Crystal; Space group; System; Theory; Remark; Result
clean AlN(11-20); -; neutral Ge atom on Al's site, 1.07 nm² cell; r2SCAN+rVV10; "its k-points omit Γ, so the gap may be too wide; the reference has a trapped carrier, so it depends on that one's depth"; "highest occupied level of the slab (with Ge in the top atomic layer, relative to vacuum) -4.87 eV; lowest unoccupied level of the slab (with Ge in the top atomic layer, relative to vacuum) -3.27 eV; highest occupied level of the slab (with Ge in the second atomic layer, relative to vacuum) -3.37 eV; lowest unoccupied level of the slab (with Ge in the second atomic layer, relative to vacuum) -2.46 eV"
hydroxylated α-Al2O3(0001) surface with 15.3 bridging OH groups per nm²; -; "Cl atom (bonded to Ge; accepting 2 H bonds from O; one of 2 alike) of intact adsorbed GeCl2, coverage 0.73 per nm²"; PBEsol ΔSCF on r2SCAN+rVV10 geometries; not checked against measurements; Cl 2p3/2 core-level shift with respect to Ge-bound Cl in gaseous GeCl2 -2.86 eV
reaction Ru(EtCp)2(g) + SiCl4(g) + H2(g) → RuSi(s) + 2 cyclo[C(CHCH3)CHCHCHCH](g) + 4 HCl(g); -; -; CCSD(T) with measured sublimation enthalpies and rev-vdW-DF2's formation energy of the solid; -; reaction enthalpy ΔH at T = 298 K 4.43 eV
zinc blende Ge0.5Si0.5; F-43m; Pt_Ge; DD-RSH-CAM; "spin-orbit coupling matters here, and is left out; less sure for a partly filled d or f shell"; "(0/1+) donor level above the valence band 0.12 eV; (0/1+) donor level below the conduction band 0.89 eV; (1-/0) acceptor level above the valence band 0.66 eV; (1-/0) acceptor level below the conduction band 0.35 eV"
α-cristobalite SiO2(101) slab bearing 4.9 single silanols (≡Si-OH) per square nanometer of surface; -; cell's unreacted O-H bonds (3, held in place) around the step O-H* + SiMe3Cl → O-SiMe2Cl* + CH4, 1.6 nm² cell; PBEsol Born charges; "not checked against measurements; rough, from few k-points"; total infrared stretching intensity before the reaction step, polarised perpendicular to the surface 22 km/mol
gaseous La(NH2); -; name: amidolanthanum; B2GP-PLYP-D3(BJ)//ωB97X-D3(BJ); "not checked against measurements; not a one-electron transition, so may not be a spectrum's first strong band"; ionisation energy (vertical) 5.38 eV
c-silicon; -; Pd_Si, net spin 1 μB at charge +1 and 0 μB at charge 0; DD-r2SCAN; "the spin is unsure; such values missed their lab check"; "vertical emission energy for recombination of a conduction band electron with the defect in charge state +1 0.61 eV; vertical photoionisation energy for electron release from charge state 0 0.95 eV; vertical transition energy for radiative hole capture, initial charge state 0 0.20 eV; vertical excitation energy from the VBM to the defect level, initial charge state +1 0.54 eV"
reaction cyclo[C(C)CCC(CC)CHCH]* → cyclo[C(C)CCC(C)CHCH]* + C* on Ru(10-15); -; -; harmonic transition-state theory on RPBE//rev-vdW-DF2; -; "lg(k_fwd/s⁻¹) at 200 °C -3.1; lg(k_fwd/s⁻¹) at 300 °C -0.3; lg(k_fwd/s⁻¹) at 400 °C 1.7; log10 of the backward rate constant in site⁻¹ s⁻¹ at 300 °C and unit coverages 0.0"
gas-phase dissociative ionization e⁻ + SiPhCl3 → SiCl3 + Ph⁺ + 2 e⁻; -; -; ωB97M-V//ωB97X-D3(BJ); not checked against measurements; Eth (thermochemical, 0 K) 12.53 eV
bare (10-10)-oriented AlN substrate; -; "etch step *AlCl + HCl(g) → *AlCl-Cl + H (on 1 N) (HCl splitting its H-Cl bond; once the site has reacted with 1 HCl), 0.93 nm² cell"; HSE06-D3(BJ)//r2SCAN+rVV10; the saddle covers only a later part of the step; calculated thin-slab band gap including surface states at the transition state 3.47 eV
Rh thermal ALD on Rh(111) (precursor: Rh(C5H5)(C2H4)2, reactant: N2H4); -; doses: 10 Pa for 2 s then 100 Pa for 10 s, with 5 s purges; a mean-field microkinetic model on optB88-vdW//rev-vdW-DF2 (worse than guessing on published processes); "this model missed its lab check; the model has no sink for the precursor's carbon, so any that stays limits growth; no sign that the precursor is stable"; maximum ALD window temperature in a 50–400 °C scan 400 °C
low-density amorphous InGaZnO4 (4.75 g/cm³); -; "O atom (neighbours Ga at 1.82 Å (which has 4 O), Zn at 1.92 Å (4 O), In at 2.14 Å (6 O); 3.97 Å from the defect) at interstitial H (charge -1; as H on metal; nearest metals Zn at 1.7 Å, In at 1.8 Å, Zn at 2.9 Å, In at 3.2 Å and Ga at 3.3 Å)"; LAK on r2SCAN geometries; "such values missed their lab check; a learned potential made the glass; usually not the lowest form at this charge"; "¹⁷O quadrupolar coupling constant C_Q 4.92 MHz; asymmetry parameter of the nuclear quadrupole interaction 0.27"